formula	symmetry	method	remark	result
FeGaAl	I4mm	PET-OMat-S (machine-learned potential)	-	elastic stiffness c44 130.0 GPa; Poisson's ratio (Hill) 0.262; v_L (polycrystal) 5.876 km/s; transverse elastic wave velocity in the polycrystal 3.337 km/s; Debye characteristic temperature from elastic data 469.7 K
RuRh8	I4/mmm	PET-OMAD-S (machine-learned potential)	-	elastic stiffness c44 206.8 GPa; Poisson's ratio (Hill) 0.231; v_L (polycrystal) 6.439 km/s; transverse elastic wave velocity in the polycrystal 3.808 km/s; Debye characteristic temperature from elastic data 527.8 K
Ti4AgAl5	P4/mmm	MACE-MPA-0 (machine-learned potential)	-	elastic stiffness c44 71.25 GPa; Poisson's ratio (Hill) 0.291; v_L (polycrystal) 6.624 km/s; transverse elastic wave velocity in the polycrystal 3.595 km/s; Debye characteristic temperature from elastic data 472.6 K
Zr4LiC2Bi	P-6m2	MACE-MPA-0 (machine-learned potential)	-	elastic stiffness c44 33.58 GPa; Poisson's ratio (Hill) 0.264; v_L (polycrystal) 4.163 km/s; transverse elastic wave velocity in the polycrystal 2.357 km/s; Debye characteristic temperature from elastic data 294.9 K
CdMg3O4	R-3m	SevenNet-l3i5 (machine-learned potential)	-	elastic stiffness c44 66.64 GPa; Poisson's ratio (Hill) 0.274; v_L (polycrystal) 7.160 km/s; transverse elastic wave velocity in the polycrystal 3.993 km/s; Debye characteristic temperature from elastic data 602.4 K
AgAlS2	P3m1	PET-OMat-S (machine-learned potential)	-	elastic stiffness c44 15.92 GPa; Poisson's ratio (Hill) 0.431; v_L (polycrystal) 4.531 km/s; transverse elastic wave velocity in the polycrystal 1.578 km/s; Debye characteristic temperature from elastic data 201.2 K
La3Ni2S6	I4/mmm	PET-MAD-S 1.6 (machine-learned potential)	-	elastic stiffness c44 21.96 GPa; Poisson's ratio (Hill) 0.325; v_L (polycrystal) 4.764 km/s; transverse elastic wave velocity in the polycrystal 2.425 km/s; Debye characteristic temperature from elastic data 289.5 K
SrPd2CdAl	I-4m2	PET-OMat-S (machine-learned potential)	-	elastic stiffness c44 19.94 GPa; Poisson's ratio (Hill) 0.393; v_L (polycrystal) 3.638 km/s; transverse elastic wave velocity in the polycrystal 1.529 km/s; Debye characteristic temperature from elastic data 183.1 K
CrMoSi2C4	P3m1	PET-OMat-S (machine-learned potential)	-	elastic stiffness c44 55.88 GPa; Poisson's ratio (Hill) 0.316; v_L (polycrystal) 7.892 km/s; transverse elastic wave velocity in the polycrystal 4.096 km/s; Debye characteristic temperature from elastic data 610.0 K
PbNi2Cl6	P-31m	MACE-MPA-0 (machine-learned potential)	-	elastic stiffness c44 19.69 GPa; Poisson's ratio (Hill) 0.313; v_L (polycrystal) 3.940 km/s; transverse elastic wave velocity in the polycrystal 2.055 km/s; Debye characteristic temperature from elastic data 236.9 K
UFe4C4	I4/m	SevenNet-l3i5 (machine-learned potential)	doubtful: the cell is unstable against strain in DFT	elastic stiffness c44 64.05 GPa; Poisson's ratio (Hill) 0.324; v_L (polycrystal) 5.198 km/s; transverse elastic wave velocity in the polycrystal 2.653 km/s; Debye characteristic temperature from elastic data 410.4 K
La2CrAlO6	P4/mmm	HSE06	not the ground state	elastic stiffness c44 130.6 GPa; maximum atom-resolved spin moment 2.488 μB; Poisson's ratio (Hill) 0.236; v_L (polycrystal) 7.592 km/s; transverse elastic wave velocity in the polycrystal 4.464 km/s; Debye characteristic temperature from elastic data 659.2 K
Hg3S2Se	R3m	Stillinger-Weber (force field)	-	elastic stiffness c44 20.00 GPa; Poisson's ratio (Hill) 0.341; v_L (polycrystal) 3.410 km/s; transverse elastic wave velocity in the polycrystal 1.676 km/s; Debye characteristic temperature from elastic data 188.9 K
Nb8Al	I4/mmm	PET-OMAD-S (machine-learned potential)	-	elastic stiffness c44 28.84 GPa; Poisson's ratio (Hill) 0.429; v_L (polycrystal) 4.637 km/s; transverse elastic wave velocity in the polycrystal 1.639 km/s; Debye characteristic temperature from elastic data 214.0 K
IrSF	P3m1	LDA	doubtful: it relaxed to a cell whose proportions differ from the given one's by over 8%	elastic stiffness c44 35.55 GPa; Poisson's ratio (Hill) 0.273
CoWF6	R-3	CHGNet 0.3.0 (machine-learned potential)	-	elastic stiffness c44 18.20 GPa; Poisson's ratio (Hill) 0.335; v_L (polycrystal) 3.015 km/s; transverse elastic wave velocity in the polycrystal 1.503 km/s; Debye characteristic temperature from elastic data 205.9 K
Sr2RhCoN	P4/mmm	MACE-MPA-0 (machine-learned potential)	-	elastic stiffness c44 20.15 GPa; Poisson's ratio (Hill) 0.297; v_L (polycrystal) 4.142 km/s; transverse elastic wave velocity in the polycrystal 2.227 km/s; Debye characteristic temperature from elastic data 264.6 K
KBiZr2O6	R3	PET-MAD-S 1.6 (machine-learned potential)	-	elastic stiffness c44 63.24 GPa; Poisson's ratio (Hill) 0.239; v_L (polycrystal) 5.582 km/s; transverse elastic wave velocity in the polycrystal 3.267 km/s; Debye characteristic temperature from elastic data 443.9 K
ScAgZnAl	F-43m	HSE06	-	elastic stiffness c44 60.71 GPa; Poisson's ratio (Hill) 0.321; v_L (polycrystal) 4.912 km/s; transverse elastic wave velocity in the polycrystal 2.522 km/s; Debye characteristic temperature from elastic data 325.8 K
CuAg3Al3	R3m	EAM (force field)	-	elastic stiffness c44 29.36 GPa; Poisson's ratio (Hill) 0.358; v_L (polycrystal) 4.683 km/s; transverse elastic wave velocity in the polycrystal 2.202 km/s; Debye characteristic temperature from elastic data 292.0 K
Ta6W	R-3	PET-OMAD-S (machine-learned potential)	-	elastic stiffness c44 28.03 GPa; Poisson's ratio (Hill) 0.426; v_L (polycrystal) 3.604 km/s; transverse elastic wave velocity in the polycrystal 1.291 km/s; Debye characteristic temperature from elastic data 168.7 K
NaAuTe	P63/mmc	PBEsol	-	elastic stiffness c44 6.13 GPa; Poisson's ratio (Hill) 0.337; v_L (polycrystal) 2.698 km/s; transverse elastic wave velocity in the polycrystal 1.336 km/s; Debye characteristic temperature from elastic data 150.4 K
Nb5CrMn4	P4/mmm	PET-OMat-S (machine-learned potential)	-	elastic stiffness c44 59.26 GPa; Poisson's ratio (Hill) 0.326; v_L (polycrystal) 6.103 km/s; transverse elastic wave velocity in the polycrystal 3.100 km/s; Debye characteristic temperature from elastic data 423.4 K
Ge6SSe4Te	P3m1	PET-OMat-S (machine-learned potential)	-	elastic stiffness c44 26.13 GPa; Poisson's ratio (Hill) 0.258; v_L (polycrystal) 3.373 km/s; transverse elastic wave velocity in the polycrystal 1.925 km/s; Debye characteristic temperature from elastic data 220.2 K
Pb2FeH6	Fm-3m	PBEsol	-	elastic stiffness c44 4.78 GPa; optical transition energy (median) 4.253 eV; Poisson's ratio (Hill) 0.407; v_L (polycrystal) 2.995 km/s; transverse elastic wave velocity in the polycrystal 1.188 km/s; Debye characteristic temperature from elastic data 181.9 K
PbSiTeO6	P-6c2	MACE-MPA-0 (machine-learned potential)	-	elastic stiffness c44 28.09 GPa; Poisson's ratio (Hill) 0.300; v_L (polycrystal) 5.175 km/s; transverse elastic wave velocity in the polycrystal 2.764 km/s; Debye characteristic temperature from elastic data 385.0 K
Nb3Mo3Ni2	P4mm	MACE-MPA-0 (machine-learned potential)	-	elastic stiffness c44 66.31 GPa; Poisson's ratio (Hill) 0.387; v_L (polycrystal) 5.283 km/s; transverse elastic wave velocity in the polycrystal 2.265 km/s; Debye characteristic temperature from elastic data 305.9 K
Ti2Mn2Pd2AlGe	P-4m2	PET-OMat-S (machine-learned potential)	-	elastic stiffness c44 74.77 GPa; Poisson's ratio (Hill) 0.342; v_L (polycrystal) 5.452 km/s; transverse elastic wave velocity in the polycrystal 2.669 km/s; Debye characteristic temperature from elastic data 371.8 K
PbGeSeO6	P312	MACE-MPA-0 (machine-learned potential)	-	elastic stiffness c44 36.41 GPa; Poisson's ratio (Hill) 0.298; v_L (polycrystal) 5.130 km/s; transverse elastic wave velocity in the polycrystal 2.750 km/s; Debye characteristic temperature from elastic data 385.6 K
MnCo3Ga4	P4/mmm	PET-OMat-S (machine-learned potential)	-	elastic stiffness c44 92.39 GPa; Poisson's ratio (Hill) 0.308; v_L (polycrystal) 5.227 km/s; transverse elastic wave velocity in the polycrystal 2.752 km/s; Debye characteristic temperature from elastic data 396.3 K
V4Zr	I4/m	PET-OMat-S (machine-learned potential)	-	elastic stiffness c44 11.44 GPa; Poisson's ratio (Hill) 0.438; v_L (polycrystal) 4.914 km/s; transverse elastic wave velocity in the polycrystal 1.631 km/s; Debye characteristic temperature from elastic data 222.1 K
V8Hg	I4/mmm	PET-MAD-S 1.6 (machine-learned potential)	-	elastic stiffness c44 45.53 GPa; Poisson's ratio (Hill) 0.367; v_L (polycrystal) 5.233 km/s; transverse elastic wave velocity in the polycrystal 2.399 km/s; Debye characteristic temperature from elastic data 332.9 K